Computed values

Q: What does mBJ give for InSbSe₃ [#160]?
A: The direction-averaged hole mass m_h (harmonic mean) is 0.619 m₀.

Q: What does rSCAN give for B1 lithium chloride ((110) plane strained biaxially by +2.4%, remaining dimensions unchanged)?
A: The direction-averaged hole mass m_h (harmonic mean) is 1.192 m₀, the energy difference ΔE with respect to the unstrained lattice is 3.643 meV atom⁻¹ and the ⟨σ_∥⟩ (tension positive) is 1.876 GPa.

Q: What does PBE+D3(BJ) give for Ca₆Bi₃Br₂Cl [#157] (remark: doubtful)?
A: The direction-averaged hole mass m_h (harmonic mean) is 0.651 m₀.

Task: estimate the GGA-PBE result for Zn₂HfSnN₄ [#7] (+1.5% axial strain in the [010] direction).
Answer: direction-averaged hole mass m_h (harmonic mean) 1.499 m₀, energy difference ΔE with respect to the unstrained lattice 1.457 meV atom⁻¹ and σ_uniaxial (tensile > 0) 2.222 GPa

Task: estimate the GGA-PBE result for Rb₂LiBiCl₆ [#123].
Answer: direction-averaged hole mass m_h (harmonic mean) 2.077 m₀

Q: What does PW91 give for PbHgSSe [R3m]?
A: The direction-averaged hole mass m_h (harmonic mean) is 0.558 m₀.

Q: What does r²SCAN+D3(BJ) give for Mo₄Se₅S₃ [#8] (+0.5% axial strain in the [010] direction)?
A: The direction-averaged hole mass m_h (harmonic mean) is 0.840 m₀, the energy difference ΔE with respect to the unstrained lattice is 0.240 meV atom⁻¹ and the σ_uniaxial (tensile > 0) is 0.915 GPa.

Q: What does GLLB-SC give for Mo₄S₆SeTe [#6]?
A: The direction-averaged hole mass m_h (harmonic mean) is 0.899 m₀.